Calculated properties

baddeleyite-type HfO2, Al–W complex (AlHf–WHf), charge 0, spin 1/2, about C1 symmetry, nucleus: O with 1 W at 1.93 Å and 2 Hf at 2.16 Å, 1.93 Å from the atom with the most spin / HSE / ¹⁷O principal hyperfine coupling constant (smallest in magnitude): 7.02 MHz / ¹⁷O principal hyperfine coupling constant (middle by magnitude): -8.34 MHz / ¹⁷O HFC principal value Aii (greatest in magnitude): 11.0 MHz / core contribution to the ¹⁷O Fermi contact term: 1.29 MHz
HF-mediated cleavage, with H3PO4, of the Si–O bond in the SiO_xN_y cluster Si(NH2)2(OH)–OSiH3 in aqueous solution, 3 further explicit waters, etchant at 1 mol/L, its parts already together, associative path / ωB97M-V/SMD//B3LYP-D4 (remark: this method missed its lab check; in ωB97M-V/SMD it lies below a neighboring minimum, so is no barrier from that side) / ΔG‡ of TS4 (H transfer) measured from the separated reactants at 25 °C: -75.2 kJ/mol / free energy ΔG at 25 °C of transition state 5 (transfer of hydrogen) relative to the free reactants: -69.0 kJ/mol
intermediate in the aqueous cleavage of the Si-Cl bond of Si(SiH3)3-Cl (a cluster model of silicon after a halogen's etch) by HF, 4 further explicit waters, etchant at 1 mol/L, associative path; at this point: adduct / B3LYP-D4/C-PCM / length of the Si–Cl bond to the leaving group: 2.641 angstrom / new Si–F bond length: 1.764 angstrom / angle between the newly bound group and the leaving group at the reaction center: 180 degrees
ordered Hf0.5Zr0.5O2 (Pc), F–N complex (FO–NO), polar orthorhombic phase, Hf and Zr in alternate (001) planes, charge +1, spin 1/2, on the O site with 1 Hf and 2 Zr at a mean 2.11 Å and the O site with 2 Hf and 1 Zr at a mean 2.11 Å, about C1 symmetry, nucleus: O with 2 Hf at 2.04 to 2.17 Å and 1 Zr at 2.16 Å, 2.63 Å from the atom with the most spin / DD-PBE0 on HSE06 geometries (remark: this charge is never the stable one) / Fermi contact hyperfine coupling a_iso of ¹⁷O: -16.6 MHz / ¹⁷O dipolar hyperfine coupling T (A∥ = a_iso + 2T): -8.37 MHz / CQ(¹⁷O): 1.71 MHz / N↑ − N↓ in the atom's Voronoi cell: 0.049 electrons
fluorosilicate glass (SiOF) with 7 atomic percent fluorine (model composition Si36F8O68), reaction Si-F + H2S → Si-SH + HF of one molecule with one Si-F bond, at one 1.58 Å bond picked as typical, with the attacked Si bonded to F at 1.58, O at 1.60, O at 1.62 and O at 1.62 Å, and the leaving F to 1 Si / r2SCAN on r2SCAN+rVV10 geometries (remark: barely checked against measurements; the glass is a bond-switching model; probably about 0.2 eV too low, to judge by coupled cluster on molecules) / TS energy (relative to the isolated molecule and bare glass): 2.09 eV / Ea (from the molecule's lowest state next to the bond): 2.25 eV
O vacancy plus H close to the interface between amorphous SiO2 and β-phase Ga2O3(-201), 1.0 Å into the β-Ga2O3 from interface 1 / HSE (remark: one site in one model; the passivant doesn't stay bonded at the defect; its depth differs with its charge) / net spin moment of the cell at charge +3: 0.00 Bohr magnetons / minimum bond length at the H atom (H–O bond), charge state +3: 0.968 angstrom / IAO charge of the H atom, charge state +3: 0.44 e
a-InGaZnO (In:Ga:Zn = 1:4:1), Ga atom (bonded to 4 O and 1 H; to 5 O without the defect; 1.79 Å from the defect) at an O vacancy holding two H (charge 0; as two H on metals; the missing O was bonded to 3 Ga and 1 Zn; nearest metals Ga at 1.7 Å, Ga at 2.0 Å, Ga at 2.4 Å, Zn at 2.7 Å and Ga at 3.5 Å) / HSE06 on r2SCAN geometries (remark: such values missed their lab check; a learned potential made the glass) / C_Q(⁷¹Ga): 13.3 MHz
SiH2I adsorbed on Si-terminated tetragonal WSi2(112) precovered with 4.0 N(CH3)2 per nm², 1.24 nm² cell / rev-vdW-DF2 / minimum Si-Si bond length between adsorbate and surface: 2.36 angstrom / longest silicon-hydrogen bond length in the adsorbate: 1.50 angstrom / internal Si-I bond length of the adsorbate: 2.53 angstrom
pristine surface of amorphous Al2O3, Cl atom (bonded to Al of the surface) of reacted SiH2Cl2 (split into ClH2Si (on O) and Cl (on Al)), coverage 0.90 per nm² / r2SCAN ΔSCF on r2SCAN+rVV10 geometries (remark: not checked against measurements; one small patch, and a learned potential made the glass; other products may be lower) / Cl 2p3/2 binding energy shift relative to Cl bonded to Si in gas-phase SiH2Cl2: -2.11 eV / initial-state term of ΔEB(Cl 2p3/2) relative to Cl attached to Si in SiH2Cl2 gas: -1.26 eV / final-state effect on the Cl 2p3/2 core-electron binding energy shift from Cl bonded to Si in gaseous SiH2Cl2: -0.85 eV
cubic BN, O–S complex (ON–SN), charge +1, spin 1/2, about Cs symmetry, nucleus: B with 3 N at 1.53 to 1.54 Å and 1 S at 1.79 Å, 2.95 Å from the atom with the most spin, mean of 2 alike / DD-PBE0 on HSE06 geometries (remark: this charge is never the stable one) / ¹¹B Fermi contact term A_iso: 6.42 MHz / A_dip(¹¹B) (A∥ = A_iso + 2A_dip): 1.67 MHz / ¹¹B quadrupolar coupling constant CQ: 0.90 MHz / N↑ − N↓ in the atom's Voronoi cell: 0.019 electrons
hafnon (HfSiO4), Bi on the Hf site (BiHf), charge 0, spin 1/2, about D2d symmetry, nucleus: O with 1 Si at 1.62 Å and 2 Hf at 2.09 to 2.29 Å, 4.57 Å from the atom with the most spin, mean of 4 alike / r2SCAN on HSE06 geometries (remark: the sign means little, as η is near 1) / CQ(¹⁷O): -2.66 MHz
bare Au(111), ordered monolayer of the phosphonic acid C4H11O3P (R-PO(OH)2 → RPO3* + H2, R = butyl), 4.58 molecules per nm², 1 per cell / rev-vdW-DF2 (remark: this kind of calculation missed its lab check; without the herringbone reconstruction) / SAM thickness (uncoated surface's top atom to molecules' top atom, H atoms excluded): 7.1 angstrom